First-principles data

[r2SCAN meta-GGA] a-InGaZnO4 cooled at a rate of 270 × 10¹² K/s, Ga atom (bonded to 4 O; 3.30 Å from the defect) at an O vacancy holding two H (charge +2; as one H on metal and a hydroxyl; the missing O was bonded to 1 In, 1 Ga and 2 Zn; nearest metals Ga at 1.8 Å, In at 2.1 Å, Zn at 2.4 Å, Zn at 2.5 Å and In at 3.5 Å) (remark: not checked against measurements; a learned potential made the glass; without the cell's charged background, about 0.2 eV higher per unit of positive charge; with the core hole its sign may differ): initial-state contribution to the Ga 1s binding energy shift from the average over Ga atoms in the defect-free film = -0.09 eV, Ga 1s binding energy shift without final-state effects, relative to the same atom in the absence of the defect = 0.08 eV
[rev-vdW-DF2//r²SCAN+rVV10] AlHMe2 adsorbed on amorphous SiO2 with 4.1 OH per nm², coverage 0.69 per nm², intact (remark: the same calculation in r2SCAN+rVV10 missed its lab check; one small patch, and a learned potential made the glass; counts from the monomer, though the vapour can be largely dimers; the surface is metastable, as it has a lower form; at best metastable, as a reacted form is lower in r2SCAN+rVV10): adsorption energy E_ads (negative = exothermic) = -1.18 eV
[HSE06-D3(BJ)//r²SCAN+rVV10] amorphous HfO2 with 6.7 OH/nm², reaction MoO2Br2 → MoO2Br* + Br*, 1.19 nm² cell (remark: not checked against measurements; one patch of a glass that a learned potential made; other bonds change too): energy change of reaction from isolated reactants to adsorbed products = -2.03 eV
[r²SCAN + Landauer transport] hcp Ru asymmetric 86° GB (8 -9 1 5)/(4 -3 -1 -15) with interstitial O, site ranked 105 of 143 from the most stable by a learned potential, 0.97 solute atoms per nm² (remark: this method missed its lab check on pure metals' clean boundaries): ΔRA relative to the clean boundary = 0.049 fΩ m², specific resistance (resistance × area) = 0.863 fΩ m², average electron reflection coefficient, incident from the (8 -9 1 5) grain = 55.7 %, average electron reflection coefficient, incident from the (4 -3 -1 -15) grain = 61.4 %, ballistic Landauer conductance per unit area = 0.6792 ×10¹⁵ S/m²